DFT results

HSE06 at r²SCAN's lattice gives a hydrogen–carbon defect pair (H_i–C_i) in cubic diamond (C) (Cs-symmetric defect, net charge +1) a carbon–hydrogen bond distance in the defect center of 1.013 angstrom.